Calculated properties

r2SCAN+rVV10 predicts that RbY(SeO₃)₂ in #62 has a bulk modulus of 28 GPa.
r2SCAN+rVV10 gives cubic AuZn (100) on tetragonal KAlF₄ (001) a shortest interatomic distance across the interface of 2.30 angstrom and an interface dipole potential step ΔV of 1.90 eV.